At the DFT (r2SCAN) level, Pd3Au2Zn (Cmmm) shows a resistivity–mean free path product along the worst axis of 14.1 ×10⁻¹⁶ Ω m².

At the DFT (r2SCAN) level, HoRh2B2C (I4/mmm) shows a resistivity–mean free path product along the worst axis of 15.2 ×10⁻¹⁶ Ω m².

According to DFT (r2SCAN), CaMg3Ni (Cmmm) has a resistivity–mean free path product along the worst axis of 15.9 ×10⁻¹⁶ Ω m².

According to DFT (r2SCAN), Ti2WRh9 (P4/mmm) has a resistivity–mean free path product along the worst axis of 11.4 ×10⁻¹⁶ Ω m².